First-principles data

r2SCAN gives Pt substituting for Si at the 90° Shockley partial in cubic silicon [Fd-3m] (Burgers vector 1/6⟨112⟩, line along ⟨110⟩, glide plane (111), core structure: glide set, with the single-period reconstruction, one defect per 15.4 Å of line) (remark: not checked against measurements) a charge transition level ε(+1/0) in the bulk, relative to the VBM of 0.25 eV and a charge transition level ε(0/-1) in the bulk, relative to the VBM of 0.66 eV. binary-encounter-Bethe (BEB) theory on Hartree-Fock orbitals with an ωB97M-V threshold gives gaseous SePh2 (name: diphenylselenium) (remark: this method missed its lab check) a maximum total ionisation cross section by electron impact of 28.9 Å². TASK on r2SCAN geometries gives InGaZnO4 (R3m) with Sc on 11.1% of the Zn sites (1.4×10²¹ cm⁻³) (crystal with Ga and Zn in separate layers, periodic array of neutral dopants, at the undoped r2SCAN lattice, no spin-orbit coupling) (remark: not checked against measurements) a Fermi energy measured from the bottom of the conduction band in the dopant-free host with as many added electrons and a uniform neutralizing background of 1.262 eV. HSE06 predicts that Al on Hf's site next to F on O's site in HfO2 [Pca21] (charge +1, spin 1/2, on the O site with 3 Hf at a mean 2.10 Å, about C1 symmetry, nucleus: Hf with 7 O at 2.01 to 2.30 Å, 2.3 Å from the atom with the most spin) (remark: a lower, rearranged state exists; the electron may be partly the host's own; the isotropic part lacks core polarization) has a principal component of A(¹⁷⁷Hf) with the smallest absolute value of -8.76 MHz, a principal component of A(¹⁷⁷Hf) with the second-largest magnitude of -9.00 MHz and a ¹⁷⁷Hf HFC principal value Aii (greatest in magnitude) of -9.56 MHz. HISS gives a Si dangling bond (backed by three Si, a centre of the Pb family) near the interface of SiO2 on Si0.75Ge0.25(110) strained to Si (0.7 Å into the Si0.75Ge0.25 from interface 2, total charge 0, reaction: Si-H + H′2 → Si-H′ + HH′) (remark: one path at one site in one model; the same calculation in HSE06 missed its lab check) an initial-state energy relative to the isolated neutral passivated site and gas-phase H2 of 0.57 eV, an ETS − [E(neutral passivated site) + E(H2, gas)] of 3.23 eV and a final-state energy relative to the isolated neutral passivated site and gas-phase H2 of 0.57 eV. r2SCAN+rVV10//rev-vdW-DF2 gives surface CH3CCCCH2 splitting into CH3CC and CH2C, all adsorbed, on Al/Rh-terminated RhAl(110) precovered with 4.9 AlCl per nm² (1.01 nm² of surface per periodic cell) (remark: not checked against measurements; an adsorbed state may be short-lived) a reaction energy at infinite separation of the adsorbed species of 0.10 eV. r2SCAN gives tetragonal silica [P41212] (low cristobalite, (010)[100] shear, all other stress components relaxed) a strain energy at 1.4% shear strain of 0.2 meV atom⁻¹, a strain energy at 3.5% shear strain of 1.5 meV atom⁻¹, a strain energy at 7% shear strain of 6.0 meV atom⁻¹, a strain energy at 10.5% shear strain of 13.5 meV atom⁻¹, a strain energy at 14% shear strain of 23.9 meV atom⁻¹ and a strain energy at 17.5% shear strain of 37.2 meV atom⁻¹. r2SCAN+rVV10 gives a shorted capacitor of polar (Pca21) Hf0.5Zr0.5O2 (111) between Rh(111) electrodes (6 cation planes thick, ordered alloy, fcc Rh strained to fit the film, abrupt single-domain model, polarization counted from cubic fluorite, with 1/2 O added for each outermost cation at its top interface, polarized away from the top interface, planes counted from the interface that the polarization points away from) (remark: not checked against measurements) a DOS(EF) of cation plane 1 of 0.022 per eV per cation, a DOS(EF) of cation plane 2 of 0.0013 per eV per cation, a DOS(EF) of cation plane 3 of 8.5e-05 per eV per cation, a DOS(EF) of cation plane 4 of 0.00018 per eV per cation, a DOS(EF) of cation plane 5 of 0.0040 per eV per cation and a DOS(EF) of cation plane 6 of 0.070 per eV per cation. r2SCAN gives a Ga atom (bonded to 5 O; 3.17 Å from the defect) at interstitial H (charge +1; as a hydroxyl; nearest metals Ga at 2.4 Å, Ga at 2.5 Å, Zn at 2.9 Å, In at 3.1 Å and Ga at 3.2 Å) in amorphous In-Ga-Zn-O (In:Ga:Zn = 1:2:1) (remark: not checked against measurements; a learned potential made the glass; without the cell's charged background, about 0.2 eV higher per unit of positive charge; with the core hole its sign may differ) an initial-state contribution to the Ga 1s binding energy shift from the average over Ga atoms in the defect-free film of 0.03 eV and a Ga 1s BE shift (initial state only, same atom, defective minus pristine) of -0.03 eV. dielectric-dependent range-separated hybrid r2SCAN predicts that the Ni adatom on free-standing monolayer SnS (puckered) (remark: the same atoms are lower as another defect; an unsure charge correction; such values missed their lab check) has an E(2+/+) - E_VBM of 0.48 eV, an E_CBM - E(2+/+) of 2.61 eV and a (+2/+1) charge transition level relative to the vacuum level of -5.20 eV. RPBE predicts that an ordered alloy with Pd substituting for 1 of 16 Mo atoms in molybdenum [Im-3m] (neutral Mo15Pd supercell, space group Pm-3m, uniaxial tension along [100], transverse stresses relaxed) (remark: not checked against measurements; earlier instabilities weren't tested) has an ideal strength in tension (first peak of the true stress vs. strain curve) of 19.9 GPa, an engineering strain at the peak of the tensile stress–strain curve of 11.2 % and an ideal tensile strength change (σ_alloy − σ_host)/σ_host of -27.3 %. r2SCAN predicts that Pt migration by the vacancy mechanism in IrO2 [P42/mnm] (on Ir's site, paired with a vacancy of Ir) (remark: a structure wasn't relaxed in its final electronic state) has a q_Bader(Pt) at the transition state of 1.68 e, a local magnetic moment on Pt in the transition state of 0.01 Bohr magnetons, a V_rel (saddle point) of 2.2 Å^3 and a minimum Pt-O distance at the transition state of 1.96 Å. rev-vdW-DF2 predicts that migration of the N atom from a deeper site toward the Si-terminated (10-12) surface of NbSi2 (N adlayer at 4.9 at./nm² (5 at./cell), only the most weakly held atom starting below the surface, from its energetically preferred site within a depth of 2.15 Å to its preferred surface site) (remark: not checked against measurements) has an Ea (overall, without ZPE) of 0.59 eV, a barrier zero-point correction ΔZPE of -0.02 eV and a ν0(300 °C) of 9.2e+12 s⁻¹. harmonic transition-state theory on rev-vdW-DF2 gives the reaction CH2N* → HCN* + H* on Ru/Si-terminated CsCl-type RuSi(110) precovered with 14.4 Si per nm² (0.97 nm² cell) (remark: this method missed its lab check on clean surfaces' barriers; the surface itself rearranges) a log10 of the reverse rate coefficient in s⁻¹ per surface site at 300 °C, for unit coverages of the reacting species of 3.7. r2SCAN+rVV10 gives the band of the antisymmetric Si-C stretch of CH3 bonded to Si (mixed with the rock of CH3 bonded to Si; 2 modes per cell) at the reacting site after the step Ge-H* + SiMe3(NMe2) → Ge-SiMe3* + HNMe2 on dimerized Ge(100) slab (2×1 reconstruction, one terminal H per dimer atom) (cell covering 1.3 square nanometres) (remark: not checked against measurements; the product may have lower forms) an IR band intensity per simulation cell (electric field along the surface normal) of 0.5 km/mol. r2SCAN molecular dynamics gives the recoil ejection of O from the surface of bare amorphous InGaZnO4 (outward kick perpendicular to the surface on the O atom (1 O-Zn plus 2 O-Ga surface bonds, 0.90 Å below the top atom), 1.16 nm² supercell at 0 K, one trajectory after 8.014 eV recoil) (remark: a learned potential made the glass) a maximum restoring force F_max on O of 5.59 eV/Å, an O height change z − z0 at the peak restoring force of 1.16 Å, an outgoing angle θ_out measured from the normal as the O gets clear of the surface of 12 degrees, an E_kin,∥(O) on clearing the surface of 0.02 eV, a slab kinetic energy as the O atom clears the surface of 0.51 eV and a maximum atomic displacement in the slab as the O atom clears the surface of 0.38 Å. PBEsol ΔSCF on r2SCAN+rVV10 geometries gives a Br atom (bonded to 2 Zr of the surface) of reacted SiBr4 (split into Br3Si (on O and Zr) and Br (on Zr)) on clean (-111)-oriented monoclinic ZrO2 surface (adsorbed at a surface density of 0.75 × 10¹⁴ per cm²) (remark: not checked against measurements; other products may be lower) a Br 3d5/2 binding energy shift relative to Br bonded to Si in gas-phase SiBr4 of -3.04 eV. HSE06 gives an adatom of Ni on the Se face on free-standing monolayer WSSe (Janus 2H) (remark: a hybrid suits the metal reservoir poorly; not checked against measurements) a ΔHf(q = 0) vs fcc Ni of 2.13 eV. DD-PBE0 on HSE06 geometries predicts that Ti on Al's site next to Zn on Al's site in wurtzite AlN [P63mc] (charge -1, spin 1/2, about Cs symmetry, nucleus: Al with 4 N at 1.84 to 1.90 Å, 3.12 Å from the atom with the most spin, mean of 2 alike) has an e²qQ/h of ²⁷Al of 3.33 MHz and a net unpaired spin inside the atomic Voronoi polyhedron of 0.002 electrons. rev-vdW-DF2 gives Cd on W's site in free-standing monolayer 2H-WS2 (remark: not checked against measurements) a neutral defect formation energy referenced to hcp Cd and bcc W of 5.75 eV. r2SCAN+rVV10//rev-vdW-DF2 gives the splitting of adsorbed SiI3 into adsorbed SiI2 and one iodine adatom on the silicon-terminated (210) face of HfSi (axis lengths b < c < a) (remark: not checked against measurements; an adsorbate has partly split) a reaction energy at infinite separation of the adsorbed species of -0.51 eV. RPBE//rev-vdW-DF2 predicts that the ligand-dissociation step Rh(cyclo[CCHCHCHCH])* ⟶ Rh* + cyclo[CCHCHCHCH]* at the Rh(100) surface (remark: this method puts whole depositions too far uphill; an adsorbate's ring lies on the surface, and has nearly left its metal) has a reaction energy at infinite separation of the adsorbed species of 0.39 eV. LDA on r2SCAN+rVV10 geometries predicts that an unsupported 6-cation-layer ZrO2 (001) slab cleaved from the monoclinic P21/c phase (2 × 1 lateral supercell, no passivation, Mg_Zr ×1 and V_O ×1 per 54 Å² cell, dopants in the outermost cation plane) (remark: the same calculation in r2SCAN+rVV10 missed its lab check; the doped film is only metastable with the dopants in the middle) has an E_seg, energy with the dopant at the segregated site minus that with it at the film center of -1.397 eV per Mg. detailed balance with unit sticking on rev-vdW-DF2 gives Al(Me-amd)(CH3)2 adsorbed on Al-terminated Ni2Al3(10-11) (Me-amd: N,N'-dimethylacetamidinate) (remark: this method missed its lab check on binding energies) a log10 k_des(200 °C) in s⁻¹ of -2.3, a log10 k_des(300 °C) in s⁻¹ of 1.9 and a log10 k_des(400 °C) in s⁻¹ of 4.7. r2SCAN predicts that a Zn atom (bonded to 4 O; 3.50 Å from the defect) at an O vacancy holding two H (charge 0; as two H on metals; the missing O was bonded to 2 Ga and 1 Zn; nearest metals Ga at 1.8 Å, Ga at 1.9 Å, Zn at 2.4 Å, Zn at 2.6 Å and Ga at 3.4 Å) in amorphous Ga-Zn oxide (Ga:Zn = 1:1) (remark: not checked against measurements; a learned potential made the glass; includes a lasting rearrangement of the glass; with the core hole its sign may differ) has an initial-state contribution to the Zn 1s binding energy shift from the average over Zn atoms in the defect-free film of 0.45 eV and a Zn 1s BE shift (initial state only, same atom, defective minus pristine) of -0.01 eV. rev-vdW-DF2 predicts that SiHI2* on Si-terminated TaSi2(10-12) precovered with 11.8 Si*/nm² (1.53 nm² of surface per periodic cell) (remark: this method missed its lab check on clean surfaces; an adsorbed state may be short-lived) has a change in E_ads with respect to the pristine surface (positive = less strongly bound) of 0.01 eV. RPBE//rev-vdW-DF2 gives cyclo[C(C(CH2)(CH3))CHCHC(CH3)(O)CHCH]* → cyclo[C(C(CH)(CH3))CHCHC(CH3)(O)CHCH]* + H* on Ru(10-11) (remark: not checked against measurements) a reaction energy at infinite separation of the adsorbed species of -0.15 eV. PBE0-D3(BJ)//ωB97X-D3(BJ) gives the reactant complex (RC) of the protolysis GeCl4(g) + HN(CH3)2(g) → GeCl3N(CH3)2(g) + HCl(g) (singlet state) (remark: not checked against measurements) a ΔH_298 with respect to the isolated reactants of -36.4 kJ/mol. r2SCAN+rVV10 gives initially bare GaAs(110), after adsorbing 3.0 Cl per nm² (1.35 nm² cell) (remark: a rebuilt layer, which a real surface needn't reach; this method missed its lab check on level shifts) a change in the vacuum level from the unmodified surface, with potentials aligned deep in the slab of 0.85 eV. LC-ωPBE-D3(BJ)/SMD//B3LYP-D4 gives the aqueous oxidation of the Ge-H bond of Ge(GeH3)F2-H (a cluster model of germanium) by peracetic acid (3 further explicit waters, etchant at 1 mol/L, multistep oxidation) (remark: this method missed its lab check; ωB97M-V's barriers for Ge and SiGe are far above those from measured etch rates) a free energy of activation ΔG_act (25 °C, max. rise from reactants or any prior minimum) of 147.0 kJ/mol and a lg(k/s⁻¹) per bond from Eyring theory at 25 °C and c(etchant) = 1 mol/L of -13.0. HISS predicts that an O vacancy with added N near the interface of amorphous HfO2 on amorphous SiO2 (5.5 Å into the amorphous HfO2 from interface 1) (remark: one site in one model; a lower structure may be missing; the passivant doesn't stay bonded at the defect; includes a wider rearrangement of the stack; an unsure charge correction; not checked against measurements) has a detachment energy of nitrogen as a free atom when the Fermi level lies at the valence band edge of amorphous HfO2 of 9.72 eV. r2SCAN+rVV10 on rev-vdW-DF2 geometries predicts that an ordered monolayer of the thiol C11H22S (R-SH → RS* + ½ H2, R = undec-10-enyl) on bare Ir(111) (remark: not checked against measurements; a thicker slab probably binds a little more strongly; a small difference, which magnifies errors) has a ΔE_rxn per additional molecule for a coverage change from 3.93 to 4.49 nm⁻² (exothermic if negative) of -2.4 eV and a ΔE_rxn per additional molecule for a coverage change from 4.49 to 5.24 nm⁻² (exothermic if negative) of -1.0 eV.